Calculated properties

Within PET-MAD-S 1.6 (machine-learned potential), C2GeSn (Cm) is found to have an average volume per atom of 14 Å³ per atom.
Cl2ILi (R-3m) (pressure: 4.5 GPa) was studied in PBE+D4, where its computed Eg (direct) equals 1.669 eV.
Within DFT (PBEsol), HgSe4Zn3 (Cm) is found to have a calculated density of 6.196 g/cc, an avg. NN distance rNN of 2.465 angstrom, a cell parameter a of 15.10 angstrom, a lattice parameter b of 4.052 angstrom, a lattice parameter c of 7.045 angstrom and a lattice angle β of the conventional cell of 117.6 degrees.
Co4Ni3W (P-4m2) was studied in DFT (PBEsol), where its calculated density equals 11.34 g/cc, its avg. NN distance rNN equals 2.463 angstrom, its cell parameter a equals 3.543 angstrom, its lattice parameter c equals 6.946 angstrom and its average of the 12 shortest interatomic distances from the W site equals 2.511 angstrom.
Within MS2, a nanosheet of Bi5SbSeTe8 is found to have a harmonic average of the effective mass of holes over crystal directions of 0.579 m_0.
Bi2Sb2Se3Te3 (Cm) was studied in PET-OMat-S+D3(BJ) (machine-learned potential) (remark: without LO-TO splitting), where its highest optical phonon frequency at Γ equals 176 1/cm.
HfLi2O6W (R3) (-4.5% strain applied along the [0001] axis) was studied in DFT (r2SCAN), where its computed band gap equals 3.4 eV.
Mo4AlS8 (F-43m) was studied in rev-vdW-DF2, where its largest local spin magnetic moment μ_spin equals 0.160 μB.
TiMnFe4 (P-6m2) was studied in MACE-MPA-0 (machine-learned potential), where its elastic modulus C44 equals 73.48 GPa.
AlAu2Sn (P-6m2) (-1.5% strain applied along the [0001] axis) was studied in DFT (PBEsol), where its cell parameter a equals 4.120 angstrom, its lattice parameter c equals 5.489 angstrom, its calculated density equals 11.11 g/cc, its avg. NN distance rNN equals 2.695 angstrom, its minimum first-shell distance around Sn equals 2.771 angstrom and its longest Sn–neighbour distance in the first coordination sphere equals 2.771 angstrom.
W2MoO6 (P3m1) was studied in rVV10, where its bulk elastic modulus equals 110 GPa.
Within HSE06@PBE, Al2BaO6Zr (R32) (pressure: 4 GPa) is found to have a computed Eg (direct) of 5.013 eV.
Within PET-OMAD-S+D3(BJ) (machine-learned potential), HfMoO5 (Pm) (-3% strain applied along the [100] axis) is found to have an average volume per atom of 13 Å³ per atom.
Within PBE+D3(BJ), BiCaSbZn2 (Pmmm) is found to have a computed band gap of 0.0 eV.
reidite (ZrSiO4) (I41/a) (+2% biaxial strain in the (100) plane) was studied in PBE0@PBE, where its computed band gap equals 7.0 eV. Experiment gives unstrained ZrSiO4 (body-centred tetragonal, I41/amd) a band gap of 6.5 eV (approximate).
Within DFT (LDA), In2SSe (P-6m2) is found to have an average volume per atom of 26 Å³ per atom.
B1 NY was studied in PBEsol+SOC (remark: doubtful: the gap is so narrow that the bands may be crossed or inverted), where its computed band gap equals 0.1 eV. In the lab, NY (Fm-3m) shows a band gap of 1.5 eV.
Rb2Cu2SeTe (P4mm) was studied in PET-OMAD-S (machine-learned potential) (remark: without LO-TO splitting), where its highest optical phonon frequency at Γ equals 148 1/cm.
PdPt3Si4 (Pm) (+1% (010) biaxial strain) was studied in DFT (PBEsol), where its average volume per atom equals 15 Å³ per atom.
Nb2Mo2SSe7 (P3m1) (+1.6% uniaxial strain along [1-100]) was studied in PBE+D3(BJ), where its cell parameter a equals 3.370 angstrom, its lattice parameter c equals 24.96 angstrom, its calculated density equals 6.577 g/cc, its avg. NN distance rNN equals 2.537 angstrom, its minimum first-shell distance around Se equals 2.536 angstrom and its longest Se–neighbour distance in the first coordination sphere equals 2.603 angstrom.
TiAlO3 (R3c) (on the lattice of AlInO3) was studied in DFT (LDA), where its avg. NN distance rNN equals 1.931 angstrom and its average of the 6 shortest interatomic distances from the Ti site equals 2.065 angstrom.
Within DFT (PBE), Cd2SSe (P6_3mc) (constrained to the Hg2SSe lattice) is found to have a minimum optical phonon frequency ω_min at the Γ point (imaginary modes negative) of 29.83 1/cm.
C7Si6Ti (R3m) (+1.5% strain applied along the [0001] axis) was studied in DFT (PBEsol), where its computed Eg (direct) equals 1.357 eV.
A nanosheet of MoTe4W was studied in DFT (PBEsol), where its ionisation energy equals 4.8 eV.